Calculations on the transition state for MoCl$_{5}$ + SiH(OSiH$_{3}$)$_{3}$ → Mo(Si(OSiH$_{3}$)$_{3}$)Cl$_{4}$ + HCl in the gas phase (doublet path; second reactant: a molecular model of a hydride; surface modeled: silica) with ωB97X-D3(BJ) (remark: another of the model's groups binds in the highest saddle, which may lie too low) yield a net spin population on the first reactant's atoms of 1.06.